1. Li3Sc3ZrS8 (R-3m): r2SCAN shifted to the HSE06 gap RI at 589 nm (polarization ⊥ c) 2.86, refractive index along the c axis at 589 nm 2.55
2. CsRbNa2S2 (P4mm, tetragonal): r2SCAN+rVV10 shifted to the HSE06 gap RI at 589 nm (polarization ⊥ c) 1.96, refractive index along the c axis at 589 nm 1.98
3. C26H32Cl2N4NiO2 (P-1, triclinic): r2SCAN+rVV10 shifted to the HSE06 gap n(589 nm) at 27° from the b axis 1.74, n (λ = 589 nm, E at 15° to c) 1.80, refractive index n at 43° from [100] (λ = 589 nm) 1.89
4. BaSrNI (R-3m): r2SCAN+rVV10 shifted to the HSE06 gap RI at 589 nm (polarization ⊥ c) 2.43, refractive index along the c axis at 589 nm 2.46
5. Bi7ScTi6O24 (P1, triclinic): r2SCAN shifted to the HSE06 gap with spin–orbit coupling n(589 nm) at 12° from the b axis 2.45, n (λ = 589 nm, E at 21° to c) 2.47, refractive index n at 5° from [100] (λ = 589 nm) 2.51
6. Zn2NiSbO6 (P2_1/m, monoclinic): r2SCAN+U shifted to the HSE06 gap n (λ = 589 nm, E at 18° to c) 2.20, nb(589 nm) 3.09, refractive index n at 22° from [100] (λ = 589 nm) 3.87
7. RbCrSbCl6 (C2): r2SCAN+U+rVV10 shifted to the HSE06 gap n (λ = 589 nm, E at 10° to c) 1.80, refractive index n at 12° from [100] (λ = 589 nm) 1.84, n(589 nm) at 4° from the b axis 1.85
8. C13H14MnNO3 (C2): r2SCAN+rVV10 shifted to the HSE06 gap nb(589 nm) 1.77, refractive index n at 8° from [100] (λ = 589 nm) 1.77, refractive index approximately perpendicular to (001) at a wavelength of 589 nm 1.86
9. Mg8Mn3O11 (R-3m, rhombohedral): r2SCAN+U shifted to the HSE06 gap RI at 589 nm (polarization ⊥ c) 1.82, refractive index along the c axis at 589 nm 1.83
10. copper germanate (R-3, rhombohedral): r2SCAN shifted to the HSE06 gap RI at 589 nm (polarization ⊥ c) 1.65, refractive index along the c axis at 589 nm 1.72
11. Zn2InSbO6 (C2/c): r2SCAN shifted to the HSE06 gap index of refraction at 589 nm approximately perpendicular to the bc-plane 1.92, n (λ = 589 nm, E at 10° to c) 1.93, nb(589 nm) 1.94
12. Na5PuS5 (C2/m, monoclinic): r2SCAN shifted to the HSE06 gap refractive index n at 29° from [100] (λ = 589 nm) 2.03, n(589 nm) at 18° from the b axis 2.17, n (λ = 589 nm, E at 20° to c) 2.43
13. Ag2MgSiSe3S (Cm): r2SCAN shifted to the HSE06 gap refractive index n at 14° from [100] (λ = 589 nm) 2.58, nb(589 nm) 2.66, n (λ = 589 nm, E at 48° to c) 2.69
14. TlSrVS4 (P2_1/m, monoclinic): r2SCAN+rVV10 shifted to the HSE06 gap refractive index n at 40° from [100] (λ = 589 nm) 2.75, n (λ = 589 nm, E at 22° to c) 2.82, nb(589 nm) 2.88
15. δ-cadmium iodate: r2SCAN+rVV10 shifted to the HSE06 gap refractive index along the a axis at 589 nm 2.07, nb(589 nm) 2.11, refractive index along the c axis at 589 nm 2.07
16. Tl2TeI4Cl2 (C2/m, monoclinic): r2SCAN+rVV10 shifted to the HSE06 gap index of refraction at 589 nm approximately perpendicular to the bc-plane 2.57, n (λ = 589 nm, E at 6° to c) 3.37, nb(589 nm) 3.44
17. Li2TlBiBr6 (R-3, rhombohedral): r2SCAN+rVV10 shifted to the HSE06 gap RI at 589 nm (polarization ⊥ c) 2.15, refractive index along the c axis at 589 nm 2.17
18. ordered CaTe0.5S0.5 (R-3m, rhombohedral): r2SCAN+rVV10 shifted to the HSE06 gap RI at 589 nm (polarization ⊥ c) 2.47, refractive index along the c axis at 589 nm 2.46
19. C12H10Cl2N4Zn (C2/c, monoclinic): r2SCAN+rVV10 shifted to the HSE06 gap refractive index n at 18° from [100] (λ = 589 nm) 1.72, nb(589 nm) 1.85, n (λ = 589 nm, E at 20° to c) 1.90
20. NaCuUSe3 (Cmcm, orthorhombic): r2SCAN shifted to the HSE06 gap refractive index along the a axis at 589 nm 2.84, nb(589 nm) 2.45, refractive index along the c axis at 589 nm 2.98
21. BaCoPuO5 (C2/c, monoclinic): r2SCAN+U shifted to the HSE06 gap nb(589 nm) 2.43, index of refraction at 589 nm approximately perpendicular to the bc-plane 2.46, n (λ = 589 nm, E at 4° to c) 2.78
22. Rb2PbSnSb2 (P3m1, trigonal): r2SCAN shifted to the HSE06 gap with spin–orbit coupling RI at 589 nm (polarization ⊥ c) 3.99, refractive index along the c axis at 589 nm 2.92
23. thallium(I) borohydride (Imm2, orthorhombic): r2SCAN shifted to the HSE06 gap refractive index along the a axis at 589 nm 2.00, nb(589 nm) 1.96, refractive index along the c axis at 589 nm 1.96
24. CuCoIrO6 (P31c, trigonal): r2SCAN+U shifted to the HSE06 gap RI at 589 nm (polarization ⊥ c) 3.52, refractive index along the c axis at 589 nm 4.87
25. RbHoGeS3 (P21/m): r2SCAN+rVV10 shifted to the HSE06 gap n (λ = 589 nm, E at 21° to c) 2.35, refractive index n at 41° from [100] (λ = 589 nm) 2.58, nb(589 nm) 3.20
26. C24H26Br2Si2 (P-1, triclinic): r2SCAN+rVV10 shifted to the HSE06 gap n(589 nm) at 28° from the b axis 1.63, refractive index n at 43° from [100] (λ = 589 nm) 2.00, n (λ = 589 nm, E at 28° to c) 2.14
27. CsK2PuO5 (Immm): r2SCAN shifted to the HSE06 gap refractive index along the a axis at 589 nm 2.05, nb(589 nm) 2.00, refractive index along the c axis at 589 nm 2.01
28. lithium tetraiodoindate (P2_1/c, monoclinic): r2SCAN shifted to the HSE06 gap with spin–orbit coupling nb(589 nm) 2.14, n (λ = 589 nm, E at 33° to c) 2.19, refractive index n at 36° from [100] (λ = 589 nm) 2.25
29. NaOsH2Br8 (C2/m, monoclinic): r2SCAN+rVV10 shifted to the HSE06 gap RI (589 nm, ⊥ bc plane) 2.52, nb(589 nm) 2.62, refractive index along the c axis at 589 nm 2.63
30. MnV5(PO4)6 (P1): r2SCAN+U shifted to the HSE06 gap n (λ = 589 nm, E at 17° to c) 1.78, n(589 nm) at 20° from the b axis 1.86, refractive index n at 38° from [100] (λ = 589 nm) 1.90
31. Ge2OBr2 (C2/m, monoclinic): r2SCAN+rVV10 shifted to the HSE06 gap refractive index n at 52° from [100] (λ = 589 nm) 1.98, nb(589 nm) 2.21, n (λ = 589 nm, E at 31° to c) 2.61
32. CsTl2SbBr6 (R3): r2SCAN shifted to the HSE06 gap with spin–orbit coupling RI at 589 nm (polarization ⊥ c) 2.21, refractive index along the c axis at 589 nm 2.19